* the gas-phase dissociation AsH2(NiPr2)⁻ → AsH2 + NiPr2⁻: ωB97M-V//ωB97X-D3(BJ) (remark: not checked against measurements; the ion is at best metastable) fragmentation energy at 0 K 0.79 eV
* amorphous Ga-Zn oxide (Ga:Zn = 1:5), O atom (bonded to 4 Zn; 3.81 Å from the defect) at an O vacancy with one H 2.3 Å away (charge -1; as H on metal; the missing O was bonded to 2 Ga and 1 Zn; the metals nearest to the vacant site are Ga at 1.6 Å, Ga at 1.8 Å, Zn at 2.5 Å, Zn at 2.9 Å and Zn at 3.3 Å): DFT (r2SCAN) (remark: such values missed their lab check; a learned potential made the glass; metals trap two of the electrons, and in HSE06 such forms are almost never as stable as charge +1) ¹⁷O QCC (C_Q) -1.67 MHz, asymmetry parameter of the nuclear quadrupole interaction 0.63
* clean Ge(001) 2×1, reaction AlCl3(g) → AlCl2* + Cl* (dissociative adsorption; the two halves go to the two atoms of one dimer) at whichever two nearby dimer atoms give the lowest path (bare Ge and bare Ge), 2.56 nm² simulation cell: HSE06-D3(BJ)//r2SCAN+rVV10 (remark: not checked against measurements) adsorption energy before reaction (negative if bound) -1.95 eV, reaction energy from separated reactants to product -1.49 eV, reaction energy for the lowest-energy site found, from separated reactants to product -1.58 eV
* amorphous InGaZnO₄, O atom (bonded to 3 In; to 3 In and 1 Zn without the defect; 2.94 Å from the defect) at an O vacancy with one H 2.7 Å away (charge -1; as H on metal; the missing O was bonded to 1 In and 2 Zn; the metals nearest to the vacant site are Zn at 1.2 Å, Zn at 1.8 Å, In at 2.3 Å, Ga at 2.9 Å and Ga at 2.9 Å): HSE06 on r2SCAN geometries (remark: such values missed their lab check; a learned potential made the glass; metals trap two of the electrons, and in HSE06 such forms are almost never as stable as charge +1) ¹⁷O QCC (C_Q) 5.34 MHz
* elementary step H₂* + F* ⟶ HF* + H* on F-precovered Ru(0001) at 11.8 F per nm², periodic surface cell of 1.02 square nanometres: harmonic transition-state theory on r2SCAN+rVV10//rev-vdW-DF2 (remark: the same calculation in rev-vdW-DF2 missed its lab check on clean surfaces' barriers; an adsorbed state may be short-lived) log10(k_rev/s⁻¹) at 300 °C, per site at unit coverages -0.2
* a Ga vacancy near the interface of Si3N4 on the polar faces of Al0.25Ga0.75N, 0.7 Å into the Al0.25Ga0.75N from interface 1, the metal face, (0001), of Al0.25Ga0.75N against Si3N4, at a site bonded to 4 N: hybrid DFT (HSE06) (remark: one site in one model; a metastable level; includes a wider rearrangement of the stack; this method missed its lab check; includes rebonding) vertical charge transition level above the Al₀.₂₅Ga₀.₇₅N VBM (charge +1 → 0) 3.78 eV, reorganisation energy released in charge state 0 after vertical charge transition from +1 1.06 eV, vertical charge transition level above the Al₀.₂₅Ga₀.₇₅N VBM (charge 0 → +1) 0.43 eV, reorganisation energy released in charge state +1 after vertical charge transition from 0 2.29 eV, ΔQ between the relaxed geometries of charge states +1 and 0 12.9 amu^½ Å
* amorphous In-Ga-Zn-O (In:Ga:Zn = 1:1:2), Ga atom (bonded to 4 O; 3.70 Å from the defect) at an O vacancy (charge 0; the missing O was bonded to 2 In and 1 Ga; nearest metals Ga at 1.5 Å, In at 1.7 Å, In at 2.2 Å, Ga at 3.3 Å and Ga at 3.5 Å): LAK on r2SCAN geometries (remark: such values missed their lab check; a learned potential made the glass) quadrupole interaction constant C_Q of the ⁷¹Ga nucleus -13.7 MHz
* TaC (Fm-3m), free-standing 2.97 nm thick (111) film, 23 atomic layers, both faces Ta-terminated: DFT (r2SCAN) N(E_F) 0.314 states/(eV atom)
* Pt substituting for one N atom 4.8 Å below the N-terminated (101̄1) surface of TaN in the ε phase: r2SCAN+rVV10 on rescaled rev-vdW-DF2 geometries (remark: the same calculation in rev-vdW-DF2 missed its lab check on pure metals) E_f(Pt_N) with μ_Pt from bulk Pt and μ_N = E(NH₃, g) − 3/2 E(H₂) 7.14 eV
* amorphous indium-zinc oxide (5:1 In:Zn), O atom (bonded to 3 In; 3.49 Å from the defect) at an O vacancy (charge +2; the missing O was bonded to 3 In; nearest metals In at 1.9 Å, In at 2.1 Å, In at 3.0 Å, In at 3.6 Å and In at 3.7 Å): DFT (r2SCAN) (remark: not checked against measurements; a learned potential made the glass; includes a lasting rearrangement of the glass; without the cell's charged background, about 0.2 eV higher per unit of positive charge; with the core hole its sign may differ) initial-state oxygen 1s core-electron binding energy minus its mean value in the film without defects -0.33 eV, initial-state O 1s core-level binding energy shift relative to the same atom in the defect-free structure -0.20 eV
* α-cristobalite SiO₂(101) with a single-silanol density of 4.9 nm⁻², band of the antisymmetric deformation of CH3 bonded to N (8 modes per cell) at the reacting site after the step O-Mo(NMe2)3* → O-MoH(NMe2)2* + MeN=CH2 (earlier: Mo(NMe2)4 binds at O-H and loses NMe2 as HNMe2), slab model with a cell area of 1.6 nm²: DFT (PBEsol) (remark: such values missed their lab check in r2SCAN+rVV10; the product may have lower forms) intensity-weighted band centre (harmonic) 1398 1/cm
* 4H-SiC (P63mc), vanadium (V, which isn't a vacancy) on Si's site next to interstitial F, in its lowest form at each charge: hybrid DFT (HSE06) (remark: not checked against measurements) (0/1−) acceptor level above the valence band 1.36 eV, pressure coefficient of ε(0/-1) − E_V 12 meV/GPa, pressure coefficient of E_C − ε(0/-1) -10 meV/GPa
* gas-phase protolysis MoH2Cp2 + HN(CH3)2 → MoH(N(CH3)2)Cp2 + H2: ωB97X-D3(BJ) reaction entropy change ΔS at 298 K and a pressure of 1 bar -50.3 J/(mol K), zero-point energy correction to the reaction enthalpy -21.9 kJ mol⁻¹
* P interstitial in a-Ta₅₀C₂₅N₂₅, largest-void insertion with ionic relaxation, mean of the per-site values: DFT (r2SCAN) (remark: this method missed its lab check; a learned potential made the glass; other atoms move most in some hops; some hops don't start from their lowest state; the glass settled further at some sites; single hops understate the barrier to diffusion) smallest single-jump activation barrier 1.83 eV, solution energy at the saddle point of the lowest-barrier hop, relative to bulk P 2.22 eV
* entrance-channel complex of the gas-phase RuH₂(PF₃)₄ + NH₂ → RuH(PF₃)₄ + NH₃ abstraction, S = 1/2: ωB97X-D3(BJ) ΔS(298 K, 1 bar) relative to separated reactants -115.6 J/(mol K), Hirshfeld fragment charge (first reactant) -0.02 e, net spin population (α − β) on the first reactant moiety 0.04
* o-hafnium oxide (Pca2₁), nitrogen-for-oxygen substitution (N_{O}), on O bonded to 4 Hf at 2.18 Å on average, magnetization 0 μB per cell at charge +5 and 1 μB per cell at charge +4, not the lowest-energy form at charge +5: DD-r2SCAN (remark: it has rearranged away from the named sites; a lower electronic state was found; one charge is never the lowest (negative U); an unsure charge correction; a lower structure may be missing; such barriers missed their lab check, and real ones can be far lower) E_b,p (classical, CC diagram, q = +4 before capture) 0.16 eV, E_b (Marcus), hole capture, q = +4 0.16 eV
* aqueous cleavage of the Ge-O bond of GeH2(GeH3)-OH (a cluster model of germanium) by F⁻, 3 additional explicit water molecules, 1 M etchant, associative mechanism: ωB97M-V/SMD//B3LYP-D4 (remark: this method missed its lab check) product-complex free energy at 25 °C, referenced to the free reactants 83.5 kJ mol⁻¹
* rutile titanium dioxide, rhodium-for-titanium substitution (Rh_{Ti}), charge +1, spin 1, about Cs symmetry, nucleus: O with 1 Rh at 1.96 Å and 2 Ti at 1.96 to 2.00 Å, 1.96 Å from the atom with the most spin, mean of 4 alike: r2SCAN on HSE06 geometries (remark: in a test radical the isotropic part was over 25% off the all-electron value) a_iso(¹⁷O) -6.41 MHz, anisotropic ¹⁷O hyperfine coupling constant b (A∥ = a + 2b) -8.13 MHz
* Y/Rh(100) (single adatom): transition-state theory on RPBE with r2SCAN+rVV10's prefactor (remark: the same calculation in r2SCAN+rVV10 missed its lab check on barriers) Γ_hop per path in the easiest direction at 25 °C 19000 s⁻¹, Γ_hop per path in the easiest direction at 100 °C 750000 s⁻¹, Γ_hop per path in the easiest direction at 250 °C 5.2e+07 s⁻¹, Γ_hop per path in the easiest direction at 400 °C 5.4e+08 s⁻¹
* the reaction CH2CHCH* → CHCHCH* + H* on Si-terminated Mo5Si3(110): harmonic transition-state theory on rev-vdW-DF2 (remark: this method missed its lab check on barriers) log10(k_1/s⁻¹), forward step, T = 200 °C 5.0, log10(k_1/s⁻¹), forward step, T = 300 °C 6.5, log10(k_1/s⁻¹), forward step, T = 400 °C 7.5, log10(k_rev/s⁻¹) at 300 °C, per site at unit coverages 4.4
* Mo (molybdenum) (Im3̄m), periodically ordered alloy containing 1 Ta_Mo per 16 Mo lattice sites, Mo₁₅Ta cell in Pm-3m, no net charge, uniaxial-stress tension in [100], other stress components zero: DFT (PBEsol) true tensile stress at 1% strain 3.87 GPa, true tensile stress at 2.5% strain 9.21 GPa, true tensile stress at 5% strain 17.1 GPa, true tensile stress at 7.5% strain 23.8 GPa, true tensile stress at 10% strain 28.2 GPa, true tensile stress at 12.5% strain 29.9 GPa
* (100) face of β-ZrF₄, reaction Zr* + 4 F* + H2O(g) → Zr vacancy + ZrF3(OH)(g) + HF(g) at a top Zr atom (originally bonded to 6 F), in-plane supercell area: 1.54 nm2: RPBE//r2SCAN+rVV10 (remark: r2SCAN+rVV10 missed its lab check on which materials etch) overall energy of reaction per atom etched 1.21 eV
* H interstitial in 3:1:2 (In:Mg:Zn) amorphous In-Mg-Zn oxide, q = -1, O–H group with O–In = 2.18, 2.24, 2.27 Å and H···O = 1.76 Å to the next O: DFT (r2SCAN) (remark: a learned potential made the glass; this method's wavenumbers just missed their lab check) harmonic O–H stretch wavenumber 3304 1/cm, O–H bond distance 0.983 angstrom, Q_B(H) 0.60 e
* hydroxylated bixbyite In2O3(111), with 3.4 bridging OH per nm², O atom (in C5HF6O2; bonded to C, and to In of the surface; accepting an H bond from O; one of 2 alike) of reacted hexafluoroacetylacetone (enol) (split into C5HF6O2 (on In) and H (on O)), coverage 0.56 per nm²: r2SCAN ΔSCF on r2SCAN+rVV10 geometries (remark: its lab check passed, but had no case like this; other products may be lower) O 1s BE (vs. E_vac of the adsorbate-free surface, one-point calibration to experiment) 536.41 eV, binding energy offset of the oxygen 1s photoemission peak from the substrate's own peak 2.54 eV, O 1s CLS in the initial-state approximation, relative to the substrate peak 1.56 eV, screening component of the substrate-referenced oxygen 1s binding-energy shift 0.98 eV
* P-for-Si substitution in the near-interface region of SiO₂ on polar-oriented 4H-SiC, 3.2 Å into the 4H-SiC from its (0001) silicon-face interface with SiO₂ (interface 1): DFT (r2SCAN) (remark: one site in one model; one charge is only metastable; the same calculation in HSE06 missed its lab check) defect level (+1/0) above E_V of 4H-SiC 2.93 eV, defect level (0/-1) above E_V of 4H-SiC 3.02 eV
* tetragonal germanium dioxide, complex of a nitrogen-for-oxygen substitution and a nitrogen-for-oxygen substitution (N_{O}–N_{O}), charge -1, C1 symmetry, atom: the defect's N with the shorter distance to its nearest Ge, with 3 Ge as neighbours: DFT (r2SCAN) on-site force constant along the stiffest axis (all other atoms fixed) 41.0 eV/Å², intermediate principal value of the onsite force-constant tensor Φ_ii (all other atoms clamped) 28.1 eV/Å², self-force constant along the softest principal axis with the rest of the lattice frozen 7.70 eV/Å²
* interstitial F at the coincidence interface of C54 TiSi2(001) with N-terminated wurtzite AlN(000-1), 1 solute per 0.79 nm², 4:9 surface-cell coincidence, twist 0.1°, AlN strain 2.5% and 1.9%, axes set so that a < b < c: RPBE (remark: the same calculation in r2SCAN missed its lab check; an idealized interface, with no sites tried inside the AlN; the fracture surfaces are metastable; a lower, rearranged form on a fracture surface isn't counted; the conductor would break within itself first) Rice-Wang embrittlement energy per solute atom, signed negative for embrittlers and positive for cohesion enhancers, solute ending up on the TiSi₂ fracture surface -2.02 eV
* product-side complex on the gas-phase ligand-exchange pathway from RhCl(PF₃)₂ + SiH(CH₃)₃ to RhH(PF₃)₂ + SiCl(CH₃)₃, singlet state: r2SCAN-D4//ωB97X-D3(BJ) (remark: not checked against measurements) relative enthalpy at 298 K (vs. separated reactants) -101.4 kJ mol⁻¹
* V_O + H + F complex near the a-HfO₂/a-InGaZnO₄ interface, 0.0 Å into the a-HfO₂ from interface 1: TASK (remark: one site in one model; one charge is only metastable; the same calculation in HSE06 missed its lab check) E_t − E_v (+2/0), a-InGaZnO₄ 3.41 eV
* V2AlC (P63/mmc), Mo on Al's site: RPBE on r2SCAN geometries (remark: not checked against measurements) Mo impurity formation energy, referenced to bulk Mo and bulk Al 1.08 eV
* Si vacancy on the Si/W-terminated (103) surface of C11b WSi₂, ideal bulk termination: r2SCAN + transition-state theory with r2SCAN vibrations (remark: this method missed its lab check on pure metals' adatoms; this ideal face wouldn't be stable in equilibrium) log10 of the defect diffusion coefficient along [010] in cm²/s at 300 °C -9.3
* the reaction Al(CH3CH(CH2)CH3)2(Cp)* → Al(CH3CH(CH2)CH3)2* + (Cp)* on Al/Cu-terminated η2-CuAl(001) (axes b < c < a): harmonic transition-state theory on r2SCAN+rVV10//rev-vdW-DF2 (remark: the same calculation in rev-vdW-DF2 missed its lab check on barriers; an adsorbate's ring lies on the surface, and has nearly left its metal) log10(k_1/s⁻¹), forward step, T = 200 °C 10.6, log10(k_1/s⁻¹), forward step, T = 300 °C 11.3, log10(k_1/s⁻¹), forward step, T = 400 °C 11.8